inverse spinel SnZn₂O₄ (space group No. 91), substitutional sodium impurity at the zinc site (Na_Zn), Wyckoff 4a site, 6-fold coordinated by O, mean neighbour distance 2.12 Å by DD-RSH-CAM (remark: this method missed its lab check on levels) => zero-phonon energy for electron capture at a centre of charge 0 2.93 eV, E_rel (e⁻ capture at q = 0) 1.42 eV, mean phonon energy Eph for capture of an electron by the 0 charge state 47 meV, lower bound on the Huang–Rhys factor S for electron capture in charge state 0 30.2, classical energy barrier to non-radiative electron capture by the defect in charge state 0 0.40 eV, emission peak energy for radiative electron capture in charge state 0 1.51 eV
stibnite Sb₂S₃ (space group No. 62), interstitial tungsten (Wᵢ) by r2SCAN+rVV10 with HSE06 band edges (remark: a lower state may be missing) => zero-phonon energy for electron capture at a centre of charge +5 0.95 eV
ordered Mg₀.₅Zn₀.₅O (space group No. 26), substitutional phosphorus impurity at the oxygen site (P_O), ordered alloy structure, 2a position with a local environment of 2 Mg and 2 Zn, site–neighbour distances averaging 1.98 Å by HSE06 (remark: not checked against measurements) => ZPL (h⁺ capture at q = -1) 2.75 eV, structural relaxation energy after a defect of charge -1 captures a hole 0.79 eV, mean energy of the phonons coupled to hole capture by a centre of charge -1 53 meV, lower bound on the Huang–Rhys factor S for hole capture in charge state -1 14.9, classical NMP hole-capture barrier (initial charge state -1) 1.22 eV, luminescence peak if a centre of charge -1 captures a hole radiatively 1.96 eV
ordered Ga₀.₈₇₅Al₀.₁₂₅As (space group No. 216), substitutional palladium impurity at the aluminum site (Pd_Al), alloy with ordered site occupancies by r2SCAN with HSE06 band edges => zero-phonon energy for electron capture at a centre of charge 0 0.79 eV, E_rel (e⁻ capture at q = 0) 0.08 eV, free-to-bound emission linewidth at 300 K (electron capture in charge state 0) 0.15 eV
GaSb, substitutional potassium impurity at the gallium site (K_Ga) by r2SCAN+rVV10 with HSE06 band edges (remark: an unsure finite-size correction; a charge may not be stable) => ZPL (h⁺ capture at q = -2) 0.45 eV
ordered ZnSe₀.₂₅S₀.₇₅ (space group No. 215), interstitial platinum (Ptᵢ), alloy with ordered site occupancies by r2SCAN with HSE06 band edges (remark: a lower state may be missing) => zero-phonon energy for electron capture at a centre of charge +1 2.24 eV, E_rel (e⁻ capture at q = +1) 0.29 eV, mean phonon energy Eph for capture of an electron by the +1 charge state 33 meV, lower bound on the Huang–Rhys factor S for electron capture in charge state +1 8.7, classical energy barrier to non-radiative electron capture by the defect in charge state +1 3.28 eV, free-to-bound emission linewidth at 300 K (electron capture in charge state +1) 0.31 eV
HfSiO4 (space group I41/amd), Ag on Si's site by r2SCAN with HSE06 band edges => zero-phonon energy for electron capture at a centre of charge -1 4.01 eV, E_rel (e⁻ capture at q = -1) 0.74 eV, mean phonon energy Eph for capture of an electron by the -1 charge state 77 meV, lower bound on the Huang–Rhys factor S for electron capture in charge state -1 9.5, classical energy barrier to non-radiative electron capture by the defect in charge state -1 3.62 eV, free-to-bound emission linewidth at 300 K (electron capture in charge state -1) 0.59 eV
CdTe, interstitial molybdenum (Moᵢ) by HSE06 (remark: a lower state may be missing; this method missed its lab check on levels) => zero-phonon energy for electron capture at a centre of charge +2 0.98 eV, E_rel (e⁻ capture at q = +2) 0.65 eV
rhombohedral YOF, substitutional gold impurity at the yttrium site (Au_Y) by r2SCAN with HSE06 band edges => zero-phonon energy for electron capture at a centre of charge -1 3.49 eV, E_rel (e⁻ capture at q = -1) 1.67 eV, mean phonon energy Eph for capture of an electron by the -1 charge state 53 meV, lower bound on the Huang–Rhys factor S for electron capture in charge state -1 31.5, classical energy barrier to non-radiative electron capture by the defect in charge state -1 0.49 eV, free-to-bound emission linewidth at 300 K (electron capture in charge state -1) 0.80 eV
ordered AlSb₀.₅As₀.₅ (space group No. 115), substitutional sodium impurity at the aluminum site (Na_Al), alloy with ordered site occupancies by DD-RSH-CAM (remark: may be too deep) => zero-phonon energy for electron capture at a centre of charge -1 0.50 eV, E_rel (e⁻ capture at q = -1) 0.21 eV, mean phonon energy Eph for capture of an electron by the -1 charge state 33 meV, lower bound on the Huang–Rhys factor S for electron capture in charge state -1 6.5, classical energy barrier to non-radiative electron capture by the defect in charge state -1 0.10 eV, emission peak energy for radiative electron capture in charge state -1 0.29 eV
cubic La₂O₃ (space group No. 206), substitutional platinum impurity at the lanthanum site (Pt_La), Wyckoff 24d, CN = 6 (O), d_avg = 2.45 Å by r2SCAN with HSE06 band edges => ZPL (h⁺ capture at q = -3) 2.79 eV, structural relaxation energy after a defect of charge -3 captures a hole 0.96 eV, mean energy of the phonons coupled to hole capture by a centre of charge -3 57 meV, lower bound on the Huang–Rhys factor S for hole capture in charge state -3 16.8, classical NMP hole-capture barrier (initial charge state -3) 0.87 eV, emission FWHM at 300 K for hole capture in charge state -3 0.62 eV
ordered In₀.₂₅Al₀.₇₅P (space group No. 215), interstitial cobalt (Coᵢ), alloy with ordered site occupancies by HSE06 (remark: a lower state may be missing; this method missed its lab check on levels) => zero-phonon energy for electron capture at a centre of charge +2 1.87 eV, E_rel (e⁻ capture at q = +2) 0.20 eV, mean phonon energy Eph for capture of an electron by the +2 charge state 38 meV, lower bound on the Huang–Rhys factor S for electron capture in charge state +2 5.4, classical energy barrier to non-radiative electron capture by the defect in charge state +2 3.38 eV, emission peak energy for radiative electron capture in charge state +2 1.66 eV